First-principles data

- hexagonal NaNbO₂ in P-6m2: HSE06 calculated energy band gap 2.1 eV
- NaNbSiO5 in Pna21: r²SCAN total magnetic moment per atom 0.0 Bohr magnetons per atom
- C15 LaRh₂: anisotropic Eliashberg theory in r2SCAN anisotropic Eliashberg Tc (r2SCAN, with any spin-orbit correction) 0.0 K
- orthorhombic MnGeO₄ in Cmmm, pair: Ge Mn: a learned potential minimum ΔE_swap for one atom pair (MLIP energies and geometries, no DFT relaxation) 0.01 eV, MLIP energy of the most stable alternative ordering relative to the crystal (smallest cells, or any cell if clearly below the crystal, relaxed with the MLIP but not DFT) -9 meV/atom
- tetragonal MnCrVO₆ in P-42₁m: r2SCAN+U calculated smallest direct gap 0.60 eV
- tetragonal Na₂N in I4/mmm: r2SCAN+rVV10 density 1.45 g/cm³, decomposition energy ΔEd (compound minus competing phases) 69 meV/atom, E_coh 2.39 eV/atom, Fermi-level density of states 0.45 per eV per atom
- triclinic Ba₄ZnGaN₄ in P-1, (01-1) facet: r2SCAN+rVV10 surface energy γ 0.6 J m-2
- Sc3TaN4 in P63/mmc: r²SCAN total magnetic moment per atom 0.0 Bohr magnetons per atom